Q: What does DFT-r2SCAN give for sinhalite (AlBMgO4)?
A: The quadrupole coupling size (Al) is 7.75 MHz, the highest NQR line (Al) is 2.15 MHz, the field gradient Vzz (B) is 0.87 ×10²¹ V/m², the field gradient's asymmetry (B) is 0.30, the quadrupole coupling size (B) is 0.854 MHz and the highest NQR line (B) is 0.433 MHz.

Task: estimate the r2SCAN+rVV10 result for NaSbSe2 (C2/c).
Answer: quadrupole coupling size (Sb) 229 MHz, highest NQR line (Sb) 62.0 MHz, field gradient Vzz (Se) 26.4 ×10²¹ V/m² and field gradient's asymmetry (Se) 0.92

Q: What does DFT-r2SCAN give for NZnZr2 (R-3m)?
A: The quadrupole coupling size (Zn) is 31.0 MHz, the highest NQR line (Zn) is 9.30 MHz, the field gradient Vzz (N) is -0.56 ×10²¹ V/m², the field gradient's asymmetry (N) is 0.00, the quadrupole coupling size (N) is 0.278 MHz and the highest NQR line (N) is 0.209 MHz.

Q: What does DFT-r2SCAN give for NaHg2O2Br (P6222)?
A: The quadrupole coupling size (O) is 8.13 MHz, the highest NQR line (O) is 2.31 MHz, the field gradient Vzz (Br) is -3.64 ×10²¹ V/m², the field gradient's asymmetry (Br) is 0.58, the quadrupole coupling size (Br) is 27.2 MHz and the highest NQR line (Br) is 14.3 MHz.